Simulation summary

1. Hg2AuAgTe2I2 (space group #26): PBEsol theoretical density 7.745 g/cm^3, mean nearest-neighbor separation 2.721 angstrom, cell length a 4.854 angstrom, b-axis length 10.70 angstrom, lattice parameter c 10.03 angstrom, average distance from Ag to its 5 nearest neighbors 2.833 angstrom
2. NiFe3Lu2B4C2 (space group #21): LDA theoretical density 8.801 g/cm^3, mean nearest-neighbor separation 1.826 angstrom, cell length a 4.769 angstrom, b-axis length 10.67 angstrom, lattice parameter c 4.771 angstrom, average distance from Ni to its 4 nearest neighbors 2.059 angstrom
3. Sn2NiCo2S2 (space group #12): PBEsol theoretical density 7.469 g/cm^3, mean nearest-neighbor separation 2.291 angstrom, cell length a 9.166 angstrom, b-axis length 5.322 angstrom, lattice parameter c 5.336 angstrom, lattice angle β of the conventional cell 125.2 deg
4. ordered Al0.5In0.5P (space group #115): PBEsol theoretical density 3.718 g/cm^3, mean nearest-neighbor separation 2.420 angstrom, average distance from Al to its 4 nearest neighbors 2.385 angstrom, average distance from In to its 4 nearest neighbors 2.527 angstrom